CoS2 [Pa-3] by r2SCAN+rVV10 → net moment 0.33 μB per atom [experiment: saturation moment per atom = 0.3 μB (pyrite)]
GaMn₃Zr₂ [No. 194], double counting: fixed, bands: r2scan, kelvin: 600 by r2SCAN+DMFT at 600 K with a fixed double counting → magnetic ions' share of the states at the poorer edge of the gap by DMFT, taken as 0 if there is no gap or a wide band sets it 0.00 %
BiCo₂O₆ [No. 162] by DFT (r2SCAN) → calculated band gap 0.00 eV
Se₄₁Sn₈W₈ [No. 1], ISPIN = 1 by r2SCAN+rVV10 → density 6.69 g/cm³, cohesive energy 4.03 eV/atom, states at Fermi level 0.024 per eV per atom
CoNiO₂ [No. 166] by DFT (r2SCAN) → net moment 0.25 μB per atom
N₆ScTa₃ [No. 31] by DFT (r2SCAN) → volume 11.2 Å³ per atom
BaCu₄N₂ [No. 12] by DFT (r2SCAN) → largest atomic moment 0.21 μB, magnetisation 0.00 T, size of the spin polarisation at Fermi level 0.00 %, lead of parallel spins over the best other order -33 meV per magnetic atom
Ba2(AsO4)F [I-42d] by DFT (r2SCAN) → energy of formation -2.78 eV per atom